Computed values

Crystal, Case, Functional, Remark, net number of Ir atoms deposited per unit area per cycle at 100 °C [atoms/nm²]
IrCp(CO)₂-based thermal ALD of Ir on the Ir(111) substrate with H₂O as the reactant gas, "doses: 10 Pa for 2 s then 100 Pa for 10 s, with 5 s purges", a mean-field microkinetic model on RPBE//rev-vdW-DF2 (worse than guessing on published processes), "this model missed its lab check; the precursor already loosens a ligand as it lands; the model has no sink for the precursor's carbon, so any that stays limits growth; no growth of Ir; that may be false, as this functional puts deposition too far uphill", 0.00